We ran DFT-r2SCAN on Ru3RhAl8 (space group Immm) and found that its mean distance from Rh to its 14 nearest neighbours is 2.794 Å.